DFT results

Boltzmann equation in PET-OMat, on a structure that the potential relaxed and DFT didn't run on Co3HoO6 (Cmcm), temperature: 300 finished: off-diagonal share of the lattice thermal conductivity at 300 K in an MLIP-based BTE calculation = 1.46 %, MLIP-BTE ratio of four-phonon to total scattering for heat-conducting modes at T = 300 K = 3.3 %, mean free path above which phonons carry half of the heat at 300 K (Boltzmann transport, machine-learned potential) = 28.5 nm, aa component of the lattice thermal conductivity tensor at 300 K (phonon Boltzmann equation, ML interatomic potential) = 26.23 W m⁻¹ K⁻¹, lattice thermal conductivity κb at 300 K from BTE calculations with an ML potential = 31.65 W m⁻¹ K⁻¹, c-axis κ_lat at 300 K from Boltzmann transport with a machine-learned force field = 11.27 W m⁻¹ K⁻¹
Boltzmann equation in PET-OMat, on a structure that the potential relaxed and DFT didn't run on Fe2GeO5 (Imm2), temperature: 300 finished: off-diagonal share of the lattice thermal conductivity at 300 K in an MLIP-based BTE calculation = 1.78 %, MLIP-BTE ratio of four-phonon to total scattering for heat-conducting modes at T = 300 K = 7.8 %, mean free path above which phonons carry half of the heat at 300 K (Boltzmann transport, machine-learned potential) = 46.0 nm, aa component of the lattice thermal conductivity tensor at 300 K (phonon Boltzmann equation, ML interatomic potential) = 27.40 W m⁻¹ K⁻¹, lattice thermal conductivity κb at 300 K from BTE calculations with an ML potential = 8.72 W m⁻¹ K⁻¹, c-axis κ_lat at 300 K from Boltzmann transport with a machine-learned force field = 8.68 W m⁻¹ K⁻¹
Boltzmann equation in PET-MAD, on a structure that the potential relaxed and DFT didn't run on beryllium silicate (I-42d), temperature: 300 finished: off-diagonal share of the lattice thermal conductivity at 300 K in an MLIP-based BTE calculation = 0.91 %, MLIP-BTE ratio of four-phonon to total scattering for heat-conducting modes at T = 300 K = 1.8 %, mean free path above which phonons carry half of the heat at 300 K (Boltzmann transport, machine-learned potential) = 128.2 nm, aa component of the lattice thermal conductivity tensor at 300 K (phonon Boltzmann equation, ML interatomic potential) = 89.90 W m⁻¹ K⁻¹, lattice thermal conductivity κb at 300 K from BTE calculations with an ML potential = 89.90 W m⁻¹ K⁻¹, c-axis κ_lat at 300 K from Boltzmann transport with a machine-learned force field = 88.75 W m⁻¹ K⁻¹
Boltzmann equation in PET-MAD, on a structure that the potential relaxed and DFT didn't run on SnCaB2O6 (R-3), temperature: 300 finished: off-diagonal share of the lattice thermal conductivity at 300 K in an MLIP-based BTE calculation = 3.00 %, MLIP-BTE ratio of four-phonon to total scattering for heat-conducting modes at T = 300 K = 4.0 %, mean free path above which phonons carry half of the heat at 300 K (Boltzmann transport, machine-learned potential) = 49.2 nm, aa component of the lattice thermal conductivity tensor at 300 K (phonon Boltzmann equation, ML interatomic potential) = 12.40 W m⁻¹ K⁻¹, lattice thermal conductivity κb at 300 K from BTE calculations with an ML potential = 12.40 W m⁻¹ K⁻¹, c-axis κ_lat at 300 K from Boltzmann transport with a machine-learned force field = 7.84 W m⁻¹ K⁻¹
Boltzmann equation in PET-MAD, on a structure that the potential relaxed and DFT didn't run on CdAl2SnSb4 (I-4), temperature: 300 finished: off-diagonal share of the lattice thermal conductivity at 300 K in an MLIP-based BTE calculation = 0.51 %, MLIP-BTE ratio of four-phonon to total scattering for heat-conducting modes at T = 300 K = 16.4 %, mean free path above which phonons carry half of the heat at 300 K (Boltzmann transport, machine-learned potential) = 361.7 nm, aa component of the lattice thermal conductivity tensor at 300 K (phonon Boltzmann equation, ML interatomic potential) = 11.09 W m⁻¹ K⁻¹, lattice thermal conductivity κb at 300 K from BTE calculations with an ML potential = 11.09 W m⁻¹ K⁻¹, c-axis κ_lat at 300 K from Boltzmann transport with a machine-learned force field = 9.59 W m⁻¹ K⁻¹
Boltzmann equation in PET-MAD, on a structure that the potential relaxed and DFT didn't run on ThLaAsO2 (P3m1), temperature: 300 finished: off-diagonal share of the lattice thermal conductivity at 300 K in an MLIP-based BTE calculation = 1.26 %, MLIP-BTE ratio of four-phonon to total scattering for heat-conducting modes at T = 300 K = 4.7 %, mean free path above which phonons carry half of the heat at 300 K (Boltzmann transport, machine-learned potential) = 41.5 nm, aa component of the lattice thermal conductivity tensor at 300 K (phonon Boltzmann equation, ML interatomic potential) = 6.52 W m⁻¹ K⁻¹, lattice thermal conductivity κb at 300 K from BTE calculations with an ML potential = 6.52 W m⁻¹ K⁻¹, c-axis κ_lat at 300 K from Boltzmann transport with a machine-learned force field = 6.32 W m⁻¹ K⁻¹
Boltzmann equation in PET-MAD, on a structure that the potential relaxed and DFT didn't run on CaCo2O4 (P2/m), temperature: 300 finished: off-diagonal share of the lattice thermal conductivity at 300 K in an MLIP-based BTE calculation = 0.78 %, MLIP-BTE ratio of four-phonon to total scattering for heat-conducting modes at T = 300 K = 3.8 %, mean free path above which phonons carry half of the heat at 300 K (Boltzmann transport, machine-learned potential) = 24.7 nm, aa component of the lattice thermal conductivity tensor at 300 K (phonon Boltzmann equation, ML interatomic potential) = 26.58 W m⁻¹ K⁻¹, lattice thermal conductivity κb at 300 K from BTE calculations with an ML potential = 32.68 W m⁻¹ K⁻¹, c-axis κ_lat at 300 K from Boltzmann transport with a machine-learned force field = 12.30 W m⁻¹ K⁻¹
Boltzmann equation in PET-MAD, on a structure that the potential relaxed and DFT didn't run on magnesium metavanadate (C2/m), temperature: 300 finished: off-diagonal share of the lattice thermal conductivity at 300 K in an MLIP-based BTE calculation = 11.96 %, MLIP-BTE ratio of four-phonon to total scattering for heat-conducting modes at T = 300 K = 8.1 %, mean free path above which phonons carry half of the heat at 300 K (Boltzmann transport, machine-learned potential) = 4.6 nm, aa component of the lattice thermal conductivity tensor at 300 K (phonon Boltzmann equation, ML interatomic potential) = 4.18 W m⁻¹ K⁻¹, lattice thermal conductivity κb at 300 K from BTE calculations with an ML potential = 6.29 W m⁻¹ K⁻¹, c-axis κ_lat at 300 K from Boltzmann transport with a machine-learned force field = 3.94 W m⁻¹ K⁻¹
Boltzmann equation in PET-MAD, on a structure that the potential relaxed and DFT didn't run on magnesium sulphide (Fm-3m), temperature: 300 finished: off-diagonal share of the lattice thermal conductivity at 300 K in an MLIP-based BTE calculation = 1.00 %, MLIP-BTE ratio of four-phonon to total scattering for heat-conducting modes at T = 300 K = 20.3 %, mean free path above which phonons carry half of the heat at 300 K (Boltzmann transport, machine-learned potential) = 20.4 nm, aa component of the lattice thermal conductivity tensor at 300 K (phonon Boltzmann equation, ML interatomic potential) = 17.85 W m⁻¹ K⁻¹, lattice thermal conductivity κb at 300 K from BTE calculations with an ML potential = 17.85 W m⁻¹ K⁻¹, c-axis κ_lat at 300 K from Boltzmann transport with a machine-learned force field = 17.85 W m⁻¹ K⁻¹
Boltzmann equation in PET-OMat, on a structure that the potential relaxed and DFT didn't run on Sm2O2Te (I4/mmm), temperature: 300 finished: off-diagonal share of the lattice thermal conductivity at 300 K in an MLIP-based BTE calculation = 1.25 %, MLIP-BTE ratio of four-phonon to total scattering for heat-conducting modes at T = 300 K = 10.9 %, mean free path above which phonons carry half of the heat at 300 K (Boltzmann transport, machine-learned potential) = 22.1 nm, aa component of the lattice thermal conductivity tensor at 300 K (phonon Boltzmann equation, ML interatomic potential) = 11.68 W m⁻¹ K⁻¹, lattice thermal conductivity κb at 300 K from BTE calculations with an ML potential = 11.68 W m⁻¹ K⁻¹, c-axis κ_lat at 300 K from Boltzmann transport with a machine-learned force field = 3.31 W m⁻¹ K⁻¹
Boltzmann equation in PET-MAD, on a structure that the potential relaxed and DFT didn't run on BeCu2SiSe4 (I-4), temperature: 300 finished: off-diagonal share of the lattice thermal conductivity at 300 K in an MLIP-based BTE calculation = 1.98 %, MLIP-BTE ratio of four-phonon to total scattering for heat-conducting modes at T = 300 K = 14.5 %, mean free path above which phonons carry half of the heat at 300 K (Boltzmann transport, machine-learned potential) = 115.0 nm, aa component of the lattice thermal conductivity tensor at 300 K (phonon Boltzmann equation, ML interatomic potential) = 5.38 W m⁻¹ K⁻¹, lattice thermal conductivity κb at 300 K from BTE calculations with an ML potential = 5.38 W m⁻¹ K⁻¹, c-axis κ_lat at 300 K from Boltzmann transport with a machine-learned force field = 5.70 W m⁻¹ K⁻¹
Boltzmann equation in PET-MAD, on a structure that the potential relaxed and DFT didn't run on cristobalite-type BPO4 (I-4), temperature: 300 finished: off-diagonal share of the lattice thermal conductivity at 300 K in an MLIP-based BTE calculation = 0.49 %, MLIP-BTE ratio of four-phonon to total scattering for heat-conducting modes at T = 300 K = 9.0 %, mean free path above which phonons carry half of the heat at 300 K (Boltzmann transport, machine-learned potential) = 41.9 nm, aa component of the lattice thermal conductivity tensor at 300 K (phonon Boltzmann equation, ML interatomic potential) = 47.71 W m⁻¹ K⁻¹, lattice thermal conductivity κb at 300 K from BTE calculations with an ML potential = 47.71 W m⁻¹ K⁻¹, c-axis κ_lat at 300 K from Boltzmann transport with a machine-learned force field = 40.64 W m⁻¹ K⁻¹
Boltzmann equation in PET-MAD, on a structure that the potential relaxed and DFT didn't run on Fe2TiGe (Fm-3m), temperature: 300 finished: off-diagonal share of the lattice thermal conductivity at 300 K in an MLIP-based BTE calculation = 0.39 %, MLIP-BTE ratio of four-phonon to total scattering for heat-conducting modes at T = 300 K = 8.2 %, mean free path above which phonons carry half of the heat at 300 K (Boltzmann transport, machine-learned potential) = 45.9 nm, aa component of the lattice thermal conductivity tensor at 300 K (phonon Boltzmann equation, ML interatomic potential) = 53.36 W m⁻¹ K⁻¹, lattice thermal conductivity κb at 300 K from BTE calculations with an ML potential = 53.36 W m⁻¹ K⁻¹, c-axis κ_lat at 300 K from Boltzmann transport with a machine-learned force field = 53.36 W m⁻¹ K⁻¹
Boltzmann equation in PET-MAD, on a structure that the potential relaxed and DFT didn't run on Hg2BaAs2 (I41/amd), temperature: 300 finished: off-diagonal share of the lattice thermal conductivity at 300 K in an MLIP-based BTE calculation = 6.85 %, MLIP-BTE ratio of four-phonon to total scattering for heat-conducting modes at T = 300 K = 20.6 %, mean free path above which phonons carry half of the heat at 300 K (Boltzmann transport, machine-learned potential) = 18.4 nm, aa component of the lattice thermal conductivity tensor at 300 K (phonon Boltzmann equation, ML interatomic potential) = 2.22 W m⁻¹ K⁻¹, lattice thermal conductivity κb at 300 K from BTE calculations with an ML potential = 2.22 W m⁻¹ K⁻¹, c-axis κ_lat at 300 K from Boltzmann transport with a machine-learned force field = 1.01 W m⁻¹ K⁻¹
Boltzmann equation in PET-MAD, on a structure that the potential relaxed and DFT didn't run on CuLaO2 (R-3m), temperature: 300 finished: off-diagonal share of the lattice thermal conductivity at 300 K in an MLIP-based BTE calculation = 0.84 %, MLIP-BTE ratio of four-phonon to total scattering for heat-conducting modes at T = 300 K = 19.1 %, mean free path above which phonons carry half of the heat at 300 K (Boltzmann transport, machine-learned potential) = 174.0 nm, aa component of the lattice thermal conductivity tensor at 300 K (phonon Boltzmann equation, ML interatomic potential) = 14.05 W m⁻¹ K⁻¹, lattice thermal conductivity κb at 300 K from BTE calculations with an ML potential = 14.05 W m⁻¹ K⁻¹, c-axis κ_lat at 300 K from Boltzmann transport with a machine-learned force field = 16.01 W m⁻¹ K⁻¹
Boltzmann equation in PET-MAD, on a structure that the potential relaxed and DFT didn't run on NaK2P (R3m), temperature: 300 finished: off-diagonal share of the lattice thermal conductivity at 300 K in an MLIP-based BTE calculation = 18.75 %, MLIP-BTE ratio of four-phonon to total scattering for heat-conducting modes at T = 300 K = 14.0 %, mean free path above which phonons carry half of the heat at 300 K (Boltzmann transport, machine-learned potential) = 6.7 nm, aa component of the lattice thermal conductivity tensor at 300 K (phonon Boltzmann equation, ML interatomic potential) = 1.13 W m⁻¹ K⁻¹, lattice thermal conductivity κb at 300 K from BTE calculations with an ML potential = 1.13 W m⁻¹ K⁻¹, c-axis κ_lat at 300 K from Boltzmann transport with a machine-learned force field = 0.58 W m⁻¹ K⁻¹